RPA@r²SCAN gives AuPbBi [F-43m] a relative energy E_rel (reference: P3m1 structure) of -38.88 meV atom⁻¹. Stillinger-Weber (force field) predicts that mercury sulfide [P42/mnm] has a relative energy E_rel (reference: P3m1 structure) of 89.19 meV atom⁻¹. LDA predicts that MgS [P63mc] (started as P63mc) (remark: doubtful: it includes the strain energy of another functional's geometry) has a relative energy E_rel (reference: P3m1 structure) of -1.68 meV atom⁻¹. LDA predicts that TeAsI [C2/m] (remark: doubtful: it includes the strain energy of another functional's geometry) has a relative energy E_rel (reference: P3m1 structure) of 26.42 meV atom⁻¹. PBEsol gives 2H-silicon carbide (initial structure: wurtzite) a relative energy E_rel (reference: P3m1 structure) of 2.86 meV atom⁻¹. PET-MAD-S 1.6+D3(BJ) (machine-learned potential) predicts that tin carbide [P63mc] has a relative energy E_rel (reference: P3m1 structure) of 0.97 meV atom⁻¹.